DFT results

bare α-Al2O3 (0001) slab, one impact of a neutral 50 eV Ar atom, incident along the normal, aimed at a point 0.1 Å from the highest Al atom, on a line that passes 0.10 Å from Al at the top and 1.61 Å from O 0.1 Å below the top, slab at 0 K, at the moment of the greatest force on the projectile
functional: r2SCAN molecular dynamics
remark: one trajectory, not a mean
force on the projectile: 97.2 eV/Å
distance from the projectile to the nearest Al atom: 1.31 Å
depth of the projectile (below the host's highest atom, negative above it): -1.14 Å
kinetic energy of the projectile: 13.84 eV